Formula & Space group & System & Theory & Remark & Result \\
\hline
MnFe2Pd3 & P4/mmm, no. 123 & - & PET-OMat-S (machine-learned potential) & without LO-TO splitting & ω_max(Γ) 232 cm-1 \\
ScGa2AlO6 & R3, no. 146 & -2.25% biaxial strain in the (0001) plane, other dimensions held & MACE-MPA-0 (machine-learned potential) & - & strain energy 17.19 meV per atom; mean in-plane stress σ∥ (positive = tensile) -12.77 GPa \\
PtNi2GeSi2 & Pmm2, no. 25 & at 4 GPa & DFT-PBEsol & - & longest Si bond length in the first coordination shell 2.772 Å; volumetric change -2.191 % \\
MoTaSe4 & - & sheet & DFT-PBE & - & mean distance to the closest neighbouring atom 2.579 Å; height difference Δz between the highest and lowest atoms 3.400 Å; a-axis lattice constant 3.397 Å; b-axis lattice constant 5.877 Å; average nearest-neighbor distance at the 6-coordinate Mo site 2.574 Å \\
BaSrTi2O6 & Fm-3m, no. 225 & - & DFT-r2SCAN & doubtful: it includes the strain energy of another functional's geometry & formation energy -3.44 eV per atom \\
Li2MgSi2O6 & R-3, no. 148 & - & rSCAN & - & calculated energy band gap 4.14 eV \\
WSiC2 & P3m1, no. 156 & at 4 GPa & DFT-PBEsol & - & volumetric change -1.603 % \\
La4ZnAs4O & P-43m, no. 215 & +3% biaxial strain in the (001) plane & DFT-PBEsol & - & cell volume per atom 25.4 Å³ per atom \\
CePdGa6 & P4/mmm, no. 123 & -3% biaxial strain in the (100) plane & DFT-PBEsol & - & strain energy 16.04 meV per atom; mean in-plane stress σ∥ (positive = tensile) -5.082 GPa \\
MgZnO2 & Pmn21, no. 31 & - & DFT-PBE & - & directionally averaged hole effective mass (harmonic mean) 0.841 mₑ \\
GeSSe & - & isolated sheet & DFT-PBE & doubtful & work function Φ 5.64 eV \\
Ba2TiZrO6 & P4mm, no. 99 & - & DFT-PBEsol & - & formation energy -3.31 eV per atom \\
CuHgO2 & P3m1 & - & DFT-PBEsol & - & formation energy -0.26 eV per atom \\
CoSi & Fm-3m & - & RPBE & - & electronic DOS g(EF) 0.666 states/eV per atom; avg. Fermi velocity vF 4.722 10⁵ m/s \\
WTaS2Se2 & P-6m2, no. 187 & - & PBE+D3(BJ) & - & cell volume per atom 19.3 Å³ per atom \\
NbSnSe4 & - & isolated sheet & DFT-PBE & doubtful & work function Φ 5.29 eV \\
K2Ag8Te3Se3 & Pmm2 & - & MACE-MPA-0 (machine-learned potential) & without LO-TO splitting & ω_max(Γ) 139 cm-1 \\
TiWN2 & P-6m2, no. 187 & at 7.5 GPa & DFT-PBEsol & - & electronic density of states near the Fermi level (within about 0.2 eV) 0.462 states/eV per atom; avg. Fermi velocity vF 2.590 10⁵ m/s \\
NiCu2Ru & P4/mmm, no. 123 & - & WC & - & formation energy 0.32 eV per atom \\
Mg14CdSb & P-6m2, no. 187 & - & MACE-MPA-0 (machine-learned potential) & - & formation energy -0.05 eV per atom \\
TaNbP2 & Imm2, no. 44 & - & MACE-MPA-0 (machine-learned potential) & - & cell volume per atom 15.5 Å³ per atom \\
HfZrTi2N4 & Cmmm, no. 65 & +1.5% biaxial strain in the (001) plane & PW91 & - & electronic density of states near the Fermi level (within about 0.2 eV) 0.459 states/eV per atom; strain energy 7.688 meV per atom; mean in-plane stress σ∥ (positive = tensile) 7.557 GPa \\
TiC2O6 & C222, no. 21 & - & SevenNet-0 (machine-learned potential) & without LO-TO splitting & ω_max(Γ) 1175 cm-1 \\
γ-MgH2 & Pbcn & -2% biaxial strain in the (001) plane & vdW-DF-cx & - & electron band mass 0.52 mₑ \\